First-principles data

* Cu1 Hf1 O3 (P63cm): r2SCAN+U ΔEf -2.57 eV per atom
* Ga3 Mg4 Mn3 (Cmcm): DFT-r2SCAN largest local moment 3.52 Bohr magnetons, volume magnetization μ0M 0.00 T, Fermi-level spin polarization magnitude 0.00 %, magnetic energy difference ΔE = E_other − EFM (lowest-energy other order) -30 meV per magnetic atom